Simulation summary

Task: estimate the B2GP-PLYP-D3(BJ)//ωB97X-D3(BJ) result for the gas-phase dissociative electron attachment e⁻ + BBr3(NHMe2) → BBr2(NHMe2) + Br⁻ (remark: not checked against measurements).
Answer: thermochemical onset at 0 K 0.87 eV

Q: What does r²SCAN on r²SCAN+rVV10 geometries give for the reaction Si-OH + CH3OH → Si-OCH3 + H2O of one molecule with one Si-OH bond in amorphous SiO2 with one OH group to six Si (modelled as Si36O75H6) (at one 1.61 Å bond picked as typical, with the attacked Si bonded to 4 O, and the leaving O to 1 H and 1 Si at an angle of 123° to the bond) (remark: the same calculation in r2SCAN+rVV10 missed its lab check on reaction energies; the glass is a bond-switching model)?
A: The overall reaction energy from the separated molecule and glass to the reacted glass and gaseous by-product (negative if exothermic) is 0.22 eV.

Q: What does optB88-vdW//rev-vdW-DF2 give for the reaction Si3H8* + Cl* → SiH3SiH2SiH2* + HCl* on Ru/Si-terminated CsCl-type RuSi(110) precovered with 7.2 Cl per nm² (slab cell with a surface area of 0.97 nm²) (remark: the same calculation in rev-vdW-DF2 missed its lab check on clean surfaces' barriers; the surface itself rearranges; the layer rearranges into a higher form than its reference, and a lower one may exist; it may split as it lands; the barrier may be too high, as the path starts above the reactants' lowest state; the barrier may be too low, as DFT didn't follow the whole path)?
A: The activation energy relative to the separately adsorbed reactants is 2.43 eV.

Q: What does PBEsol ΔSCF on r²SCAN+rVV10 geometries give for an I atom (bonded to Si; accepting an H bond from O; one of 3 alike) of intact adsorbed SiI4 on a-HfO2 functionalized with OH at 6.7 groups/nm² (surface coverage 0.84 nm⁻²) (remark: not checked against measurements; one small patch, and a learned potential made the glass; at best metastable, as a reacted form is lower)?
A: The I 3d5/2 BE shift (reference: I attached to Si in SiI4 vapor) is -3.18 eV.

Q: What does ωB97M-V/C-PCM//B3LYP-D4 give for the aqueous cleavage of the Si-N bond of Si(NH2)(OH)2-NHSiH3 (a cluster model of silicon nitride) by two HF (3 further explicit waters, etchant at 1 mol/L, its parts already together, associative path) (remark: this method missed its lab check; no saddle was found, so a constrained structure stands in for it)?
A: The Gibbs free energy of TS3 (Si-N bond cleavage) relative to the separated reactants at 25 °C is -25.7 kJ/mol.

Q: What does RPBE give for vacancy-assisted diffusion of substitutional Zr on Ta sites in cubic TaC (path: the lowest for long-range travel) (remark: not checked against measurements)?
A: The migration barrier E_m is 5.21 eV.

Q: What does HISS give for N on O's site in amorphous Ga-Zn oxide (Ga:Zn = 1:1) (at an O site originally bonded to Ga at 1.85 Å, Ga at 1.89 Å, Zn at 1.97 Å, Fermi level at the conduction band minimum, against ½N2 and ½O2) (remark: a learned potential made the glass; not checked against measurements, and a related check on crystals missed; one site in one model; includes a lasting rearrangement of the glass)?
A: The E_form, charge state -1 is 2.89 eV.

Task: estimate the rev-vdW-DF2//r²SCAN+rVV10 result for the etch step (*O)3SiF + CF4(g) → (*O)2SiF2 + *OCF3 (CF4 breaking the Si-O back bond) on SiO2 (amorphous, OH surface density 4.1/nm²) (Si center, neighbors before reaction F (1.58 Å), O (1.60 Å), O (1.61 Å) and O (1.63 Å), scission of the 1.63 Å bond, 1.45 nm² cell) (remark: r2SCAN+rVV10 missed its lab check on barriers; one patch of a glass that a learned potential made; one site of one small amorphous model; the reference surface relaxed to a lower form; the surface is metastable, as it has a lower form).
Answer: activation barrier relative to the adsorbed reactants 2.88 eV, E(TS) − E(separated reactants) 2.60 eV, E_a,rev 4.00 eV and overall forward barrier (maximum energy rise between any two states in reaction order) 2.88 eV

Q: What does LAK on r²SCAN geometries give for an O atom (bonded to 3 Ga; 3.21 Å from the defect) at an O vacancy with two H 4.2 and 7.2 Å away (charge +2; as one H on metal and a hydroxyl; the missing O was bonded to 3 Ga; the metals nearest to the vacant site are Ga at 1.9 Å, Ga at 2.2 Å, Ga at 2.3 Å, Ga at 3.0 Å and Ga at 3.0 Å) in amorphous In-Ga-O with In:Ga = 1:5 (remark: such values missed their lab check; a learned potential made the glass)?
A: The electric quadrupole coupling constant C_Q of the O-17 nucleus is 3.83 MHz.

Q: What does rev-vdW-DF2 give for an ordered monolayer of the thiol C11H25NS (R-SH → RS* + ½ H2, R = 11-aminoundecyl) on bare Mo(110) substrate (areal density 4.09 nm⁻², 2-molecule supercell) (remark: not checked against measurements)?
A: The SAM formation energy per molecule vs the unfunctionalized surface and gas-phase precursor (negative if exothermic) is -3.45 eV, the area-normalized reaction energy with respect to the uncoated substrate and the vapor (negative values favorable) is -14.1 eV/nm² and the work function of the surface without the monolayer is 4.83 eV.

Q: What does PBEsol give for Mo substituting for Ni at the Σ5 (310)[001] symmetric tilt grain boundary in fluorite NiSi2 (one solute atom per 0.92 nm²) (remark: not checked against measurements; may depend strongly on the coverage; the fracture surfaces are metastable; the cut leaves faces that lie above the crystal's plain ones)?
A: The Rice-Wang strengthening energy per solute atom (positive = strengthening, negative = embrittling), solute in its most stable site on either fracture surface is -0.23 eV.

Q: What does r²SCAN with HSE06 band edges give for Ti incorporated on the Cu sublattice in cuprite (Cu2O) (remark: this method missed its lab check on levels)?
A: The 0–0 transition energy for hole capture starting from charge state 0 is 1.16 eV, the Franck–Condon shift for hole capture at charge 0 is 0.53 eV and the ΔE_b (classical, nonradiative hole capture, q = 0) is 0.19 eV.